- Zn₅Se₄S (R3m, #160): an independent-particle absorption spectrum (r2SCAN, shifted to HSE06's gap) theoretical absorption onset offset E_onset − Eg 0.06 eV
- Ba2Cu2ThSe5 (C2/m), (31-1) surface: r2SCAN+rVV10 surface formation energy 0.56 J m-2
- Ba₂AuTaO₆ (P2₁/m, #11): G0W0 with the Bethe-Salpeter equation (from r2SCAN) theoretical optical band gap (G0W0-BSE) 1.56 eV, energy of the lowest-lying direct excitonic state at the G₀W₀+BSE level 1.56 eV, theoretical binding energy of the exciton associated with the optical gap 0.46 eV
- geikielite (MgTiO₃), (101̄4) face: r2SCAN+rVV10 surface formation energy 1.35 J m-2